First-principles data

La4 O4 S1 Te1 [Cmmm], +1.6% equibiaxial strain in (100) | HSE06 | computed lowest direct bandgap: 3.324 eV
Ge2 Mo1 Si2 Zr3 [Pmm2] | SCAN+rVV10 | E_form: -0.45 eV atom⁻¹
rubidium hydrogen sulfide [R3m], at 3 gigapascals | LDA (remark: doubtful: it includes the strain energy of another functional's geometry) | enthalpy relative to the Cmcm phase: 18.78 meV per atom
C1 Sn5 [P3m1] | HSE06 | computed band gap: 0.00 eV